DFT results

| Formula | Space group | System | Theory | Remark | Substitution energy E<sub>sub</sub> [eV] |
|---|---|---|---|---|---|
| tetragonal AlIn<sub>3</sub>P<sub>4</sub> | I-42m, No. 121 | Zn substituting for In (site 1 of 2), 1-in-12 replacement | r2SCAN | - | 0.92 |
| Ti5Se4 | I4/m | Cl substituting for Se, 1 in 12 | r2SCAN+SOC | doubtful: it includes the strain energy of another functional's geometry | 0.74 |
| tetragonal Ag<sub>2</sub>S<sub>4</sub>SnZn | I-42m, No. 121 | Pb substituting for Ag, 1-in-8 replacement | revTPSS | doubtful: it includes the strain energy of another functional's geometry | 0.41 |
| tetragonal BiMgRb | P4/nmm, No. 129 | Sb substituting for Bi, 1-in-8 replacement | r2SCAN | - | -0.34 |
| orthorhombic CdMgSe<sub>3</sub>Zn | Imm2, No. 44 | Al substituting for Zn, 1-in-5 replacement | HSE06 | doubtful: it includes the strain energy of another functional's geometry | 1.13 |
| triclinic As<sub>6</sub>Ga<sub>5</sub>In<sub>3</sub>P<sub>2</sub> | P1, No. 1 | Mg substituting for In (site 3 of 3), 1-in-6 replacement | r2SCAN+D3(BJ)-ATM | doubtful | 0.05 |
| stannite CdCu<sub>2</sub>GeTe<sub>4</sub> | - | Mg substituting for Cd, 1-in-4 replacement | PBEsol | - | -0.77 |
| cubic AgS<sub>4</sub>Zr<sub>2</sub> | Fd-3m, No. 227 | N substituting for S, 1-in-32 replacement | r2SCAN+D3(BJ)-ATM | - | 0.48 |
| PdCrO4 | I41md | Mo substituting for Cr, 1 in 4 | PBEsol | - | -0.60 |
| Pt2CuS4 | P-1 | I substituting for S (next to 2 Cu and 2 Pt), 1 in 24 | HSE06 | doubtful: it includes the strain energy of another functional's geometry | 1.15 |
| monoclinic Al<sub>5</sub>Sb<sub>3</sub>Te<sub>3</sub> | Pm, No. 6 | P substituting for Te (2-fold site), 1-in-9 replacement | HSE06 | doubtful: it includes the strain energy of another functional's geometry | 1.40 |
| MgCu2SnTe4 | I-42m | Nb substituting for Sn, 1 in 4 | PBEsol | - | 1.04 |
| tetragonal GeRb<sub>2</sub>Se<sub>4</sub>Zn | I-42m, No. 121 | Li substituting for Zn, 1-in-4 replacement | PET-OMat-S (machine-learned potential) | - | -0.24 |
| trigonal C<sub>4</sub>MoSi<sub>2</sub>Ta | P3m1, No. 156 | Sc substituting for Mo, 1-in-4 replacement | r2SCAN+SOC | - | -1.34 |
| L12 TaRh3 | Pm-3m | Pb substituting for Ta, 1 in 8 | r2SCAN | - | 2.48 |
| monoclinic La<sub>2</sub>NbO<sub>8</sub>Ta | C2, No. 5 | As substituting for O (site 1 of 4), 1-in-16 replacement | PBEsol | - | 7.35 |